{"formula": "PrP3O9·3H2O", "sg": "P-6", "xc": "r2SCAN", "stiffness coefficient c11 [GPa]": 67.0, "stiffness coefficient c12 [GPa]": 8.3, "stiffness coefficient c13 [GPa]": 41.2, "stiffness coefficient c33 [GPa]": 149, "stiffness coefficient c44 [GPa]": 11.1}
{"formula": "GaAl3Sb4", "sg": "P-43m", "xc": "r2SCAN+rVV10 and r2SCAN", "stiffness coefficient c11 [GPa]": 87.4, "stiffness coefficient c12 [GPa]": 41.9, "stiffness coefficient c44 [GPa]": 41.7}